First-principles data

## AgNa2Cl3 (P-3m1), fixed KNa2Cl3 cell
DFT (PBEsol) results
average nearest-neighbour interatomic distance: 2.886 Å
average nearest-neighbor distance at the 6-coordinate Ag site: 2.822 Å

## PtAgF6 (R-3), at 4 gigapascals
DFT (r2SCAN) results
electronic DOS in a window of about ±0.2 eV centered on the Fermi energy: 0.969 states/eV per atom

## 2H-tungsten diselenide, sheared by +3.38% between the [11-20] and [1-100] axes
rev-vdW-DF2 results
remark: doubtful
conduction-band effective mass: 0.49 m_e

## TiPdGe (P-62m), uniaxially strained by +1.6% along [0001]
hybrid DFT (HSE06) results
electronic DOS in a window of about ±0.2 eV centered on the Fermi energy: 0.265 states/eV per atom
strain energy per atom: 1.589 meV atom⁻¹
tension-positive uniaxial stress: 1.929 GPa

## tungsten(VI) oxytetrabromide (WOBr4) (I4), (001) in-plane biaxial strain of -1.5%
DFT (LDA) results
remark: doubtful
conduction-band effective mass: 0.57 m_e

## BiH3 (Ama2)
PBEsol+D3(BJ) results
calculated E_gap: 1.39 eV

## W2Nb (Cmcm)
DFT (r2SCAN) results
volume: 16.5 Å³ per atom

## C9H5N (P-1), at 1 gigapascals
HSE06+D3(BJ) results
calculated E_gap: 3.74 eV